First-principles data

HfZrBi in Pnma by r2SCAN => interband ε2 (3 eV) 15, interband ε2 (5 eV) 10
Zn9Cu2La in No. 141 by r2SCAN => interband ε2 (0.5 eV) 73, interband ε2 (0.75 eV) 52, interband ε2 (1 eV) 50, interband ε2 (1.25 eV) 47, interband ε2 (1.5 eV) 41, interband ε2 (2 eV) 31
Re2SbO6 in No. 15 by r2SCAN => interband ε2 (3 eV) 5.2, interband ε2 (5 eV) 5.0
CuHf2Si2 in No. 12 by r2SCAN => interband ε2 (3 eV) 15, interband ε2 (5 eV) 11
Pd4ZrSc2Si4 in No. 71 by r2SCAN => interband ε2 (3 eV) 14, interband ε2 (5 eV) 8.6
AlGa6Ag2 in No. 187 by r2SCAN => interband ε2 (0.5 eV) 154, interband ε2 (0.75 eV) 160, interband ε2 (1 eV) 90, interband ε2 (1.25 eV) 54, interband ε2 (1.5 eV) 32, interband ε2 (2 eV) 17
CaPd6Zn5 in Cmmm by r2SCAN => interband ε2 (0.5 eV) 59, interband ε2 (0.75 eV) 45, interband ε2 (1 eV) 28, interband ε2 (1.25 eV) 20, interband ε2 (1.5 eV) 17, interband ε2 (2 eV) 11
AlMoTi2 in No. 225 by r2SCAN => interband ε2 (0.5 eV) 17, interband ε2 (0.75 eV) 28, interband ε2 (1 eV) 52, interband ε2 (1.25 eV) 51, interband ε2 (1.5 eV) 43, interband ε2 (2 eV) 23
Zn2Cu15Ba2 in No. 166 by r2SCAN => interband ε2 (3 eV) 8.9, interband ε2 (5 eV) 4.8
CuNiLa2 in No. 38 by r2SCAN => interband ε2 (3 eV) 11, interband ε2 (5 eV) 5.6
Pa2N2Po in No. 139 by r2SCAN => interband ε2 (0.5 eV) 13, interband ε2 (0.75 eV) 8.4, interband ε2 (1 eV) 7.7, interband ε2 (1.25 eV) 5.0, interband ε2 (1.5 eV) 3.4, interband ε2 (2 eV) 4.3
Ga2AuMg8 in No. 71 by r2SCAN => interband ε2 (3 eV) 12, interband ε2 (5 eV) 1.9
AuIrSb4 in No. 14 by r2SCAN => interband ε2 (3 eV) 20, interband ε2 (5 eV) 9.3
Pd2Fe in No. 71 by r2SCAN => interband ε2 (0.5 eV) 26, interband ε2 (0.75 eV) 20, interband ε2 (1 eV) 23, interband ε2 (1.25 eV) 31, interband ε2 (1.5 eV) 28, interband ε2 (2 eV) 31
K2Sc2Sb2O in I4/mmm by r2SCAN+rVV10 => interband ε2 (3 eV) 7.2, interband ε2 (5 eV) 3.9
Zn3Ru2La2 in No. 12 by r2SCAN => interband ε2 (0.5 eV) 66, interband ε2 (0.75 eV) 44, interband ε2 (1 eV) 33, interband ε2 (1.25 eV) 29, interband ε2 (1.5 eV) 25, interband ε2 (2 eV) 20